## initially bare monoclinic HfO2(-111), then modified (added HBr: 0.8 per nm²), recoil ejection of Br from the surface, kick along the outward normal to the Br atom, which has 3 Br-Hf bonds to the surface and is outermost, 1.31 nm² cell at 0 K
r2SCAN meta-GGA results
mean length of its Br-Hf bonds to the surface (before the kick): 3.25 Å
Bader charge of the kicked Br (before the kick): -0.70 e
mean Bader charge of the Hf bonded to it (before the kick): 2.61 e